Calculated properties

At the r2SCAN+DMFT on the frontier bands at 600 K level, CaNiSi2O6 (C2/c) (bands: r2scan, kelvin: 600) shows an instantaneous local magnetic moment along one axis from DMFT on the frontier bands of 2 Bohr magnetons.